(Fe_Ti–V_O) defect associate at the 180° domain wall lying in the (100) plane of tetragonal PbTiO3, with a and b clamped to SrTiO3, charge +1, defect at (0.5, 0.5, 0.5) and (0.5, 0, 0.5) of the non-polar parent's cell, one defect per 65 Å² of wall | LDA on r²SCAN+rVV10 geometries (remark: not checked against measurements; uncorrected for its images' field, which can attract the wall) | binding energy of the defect to the domain wall, positive for attraction: 0.284 eV | absolute energy difference between the two domains: 0.004 eV